Computed values

Crystal; Symmetry; System; Theory; Remark; Surface energy [J/m2]
(100)-oriented PdFeOTe surface; P4/nmm, #129; 5.8 Å film; rMS-RPBEl; doubtful: it includes the strain energy of another functional's geometry; 0.49
Zr4Zn3Al; P4/mmm; (110) surface, 8.6 Å film; optPBE-vdW; doubtful: it includes the strain energy of another functional's geometry; 1.64
(100)-oriented B19 TiPd surface; -; 9.1 Å film; GGA-PBEsol; -; 1.99
(010)-oriented SrCa₅O₆ surface; C2/m, #12; 10.3 Å film; r2SCAN+D3(BJ)-ATM; doubtful: it includes the strain energy of another functional's geometry; 1.89
NiNbO4; I41md; (100) surface, 9.8 Å film; MACE-MPA-0 (machine-learned potential); -; 0.53
(11-20)-oriented LuBiO₃ surface; R3c, #161; 8.8 Å film; r2SCAN+D4; -; 1.24
(110)-oriented CaZrIr₂ surface; P4/mmm, #123; 9.1 Å film; DFT-LDA; doubtful: it includes the strain energy of another functional's geometry; 2.04
(010)-oriented La₂IrPd surface; Amm2, #38; 3.9 Å film; mBEEF; doubtful: it includes the strain energy of another functional's geometry; 0.81
fcc Ir; Fm-3m; (311) surface, 6.9 Å film; DFT-LDA; doubtful: it includes the strain energy of another functional's geometry; 3.46
(010)-oriented GeS₂ surface; Fdd2, #43; 9.4 Å film; HISS; doubtful: it includes the strain energy of another functional's geometry; 0.32
(110)-oriented Nb₂VMo surface; Fm-3m, #225; 6.7 Å film; HSE06 hybrid DFT; doubtful: it includes the strain energy of another functional's geometry; 2.66
(010)-oriented SrAg₂GaSn surface; Imm2, #44; 9.0 Å film; vdW-DF3-opt2; doubtful: it includes the strain energy of another functional's geometry; 0.87
(010)-oriented MgBeCd₂Te₄ surface; Cm, #8; 11.0 Å film; PET-OMat-S (machine-learned potential); -; 0.19
(010)-oriented ordered In₀.₆Al₀.₄P surface; Cm, #8; 6.1 Å film; GGA-PBEsol; -; 0.85
(10-10)-oriented LaCu₃Ge₂ surface; P6₃/mmc, #194; 10.6 Å film; GGA-PBEsol; -; 1.52
(010)-oriented V₂Se₃ surface; P2₁/m, #11; 11.4 Å film; PET-OMat-S (machine-learned potential); -; 0.55
(100)-oriented NiAl₂ surface; Immm, #71; 6.2 Å film; GGA-PBEsol; -; 1.69
(010)-oriented Ba₂CaNbO₆ surface; C2/m, #12; 5.9 Å film; MACE-MPA-0 (machine-learned potential); -; 0.85
(100)-oriented La₂Ni₂Sn surface; P4/mbm, #127; 11.2 Å film; HSE06 hybrid DFT; doubtful: it includes the strain energy of another functional's geometry; 1.07
(110)-oriented MgCuP surface; F-43m, #216; 4.1 Å film; PET-OMat-S (machine-learned potential); -; 0.65
(110)-oriented HfAu₂Zn surface; Fm-3m, #225; 9.2 Å film; WC; doubtful: it includes the strain energy of another functional's geometry; 1.48
(0001)-oriented WCuAl surface; P3₁12, #151; 6.4 Å film; HSE06 hybrid DFT; doubtful: it includes the strain energy of another functional's geometry; 1.78
Ca5Mg; P-6m2; (11-20) surface, 5.7 Å film; HSE06 hybrid DFT; doubtful: it includes the strain energy of another functional's geometry; 0.49
(10-10)-oriented WCo surface; R-3m, #166; 6.2 Å film; GGA-PBEsol; -; 2.82